MS-B86bl run on Se6VZr2 [R-3, rhombohedral] finished: density of states N(E) averaged over approximately EF ± 0.4 eV = 0.458 states/eV per atom, spin polarization near EF = 71.96 %, maximum local spin moment = 1.500 μB
HSE06 run on SSe3SnTi, two-dimensional crystal finished: density of states N(E) averaged over approximately EF ± 0.4 eV = 0.113 states/eV per atom
r²SCAN run on AsSe3Y4 [I4/mmm, tetragonal], nitrogen atom occupying a selenium lattice site (site 1 of 2), 1 in every 12 substituted finished: density of states N(E) averaged over approximately EF ± 0.4 eV = 0.373 states/eV per atom
HISS run on B5Cu3Pt9 [P-62m, hexagonal], neutral missing copper atom, cell size N_atoms = 34 finished: density of states N(E) averaged over approximately EF ± 0.4 eV = 0.150 states/eV per atom
r2SCAN+rVV10 run on CoNi2Pt [P4/mmm, tetragonal] finished: density of states N(E) averaged over approximately EF ± 0.4 eV = 0.886 states/eV per atom, spin polarization near EF = -70.50 %, maximum local spin moment = 2.109 μB
HISS run on Pd2AgSe4 [I41/amd] finished: density of states N(E) averaged over approximately EF ± 0.4 eV = 0.416 states/eV per atom
HSE06 run on Sb4Y2Zn [P-4m2, tetragonal], neutral missing antimony atom (site 2 of 3), cell size N_atoms = 28 finished: density of states N(E) averaged over approximately EF ± 0.4 eV = 0.281 states/eV per atom
r²SCAN run on CaCu4In8 [C2/m, monoclinic] finished: density of states N(E) averaged over approximately EF ± 0.4 eV = 0.312 states/eV per atom